Calculated properties

the cubic Pt(111)/tetragonal Bi2MgO6(101) interface, fit 2 was studied in r2SCAN+rVV10 with HSE06 band edges (remark: this method failed a lab check: a barrier's change between two metals on one substrate), where its n-type barrier height equals -0.668 eV and its p-type barrier height equals 1.74 eV.
monolayer GaS on TaS2 was studied in r2SCAN+rVV10 with HSE06 band edges (remark: this method failed a lab check: a barrier's change between two contacts, against spectra), where its n-type barrier height equals 2.36 eV and its p-type barrier height equals 0.919 eV.
the hexagonal Ti2AlC(0001)/monoclinic In2Ge2O7(110) interface was studied in r2SCAN+rVV10 with HSE06 band edges (remark: this method failed a lab check: a barrier's change between two metals on one substrate), where its n-type barrier height equals -0.365 eV and its p-type barrier height equals 4.24 eV.
a Sr5Si3/Si(001) stack was studied in r2SCAN with HSE06 band edges, where its n-type barrier height equals 0.190 eV and its p-type barrier height equals 0.929 eV.
P4/mmm MnPt(101) on Fm-3m MgO(100), fit 2 was studied in r2SCAN+rVV10 with HSE06 band edges (remark: this method failed a lab check: a barrier's change between two metals on one substrate), where its n-type barrier height equals 3.54 eV and its p-type barrier height equals 3.15 eV.
Within r2SCAN+rVV10 with HSE06 band edges, the cubic Mo(100)/cubic LiF(100) interface (remark: this method failed a lab check: a barrier's change between two metals on one substrate) is found to have an n-type barrier height of 4.54 eV and a p-type barrier height of 7.31 eV.
the orthorhombic Co2Si(100)/cubic In2O3(100) interface was studied in r2SCAN+rVV10 with HSE06 band edges (remark: this method failed a lab check: a barrier's change between two metals on one substrate), where its n-type barrier height equals -0.165 eV and its p-type barrier height equals 2.77 eV.
the cubic TiN(100)/rhombohedral KSmS2(10-14) interface was studied in r2SCAN+rVV10 with HSE06 band edges (remark: this method failed a lab check: a barrier's change between two metals on one substrate; 4f levels left out), where its n-type barrier height equals 0.402 eV and its p-type barrier height equals 2.69 eV.